First-principles data

silver thiophosphate (space group P-43m) by DFT-HSE06 -> E_f -0.24 eV/atom
Tl4H4Te3Se (space group P1) by SevenNet-l3i5+D3(BJ) (machine-learned potential) -> E_f -0.02 eV/atom
CuTi3 (space group Pm-3n) by DFT-PBEsol -> E_f -0.08 eV/atom
RhNaCs2Cl6 (space group P-3m1) by DFT-r2SCAN -> E_f -1.74 eV/atom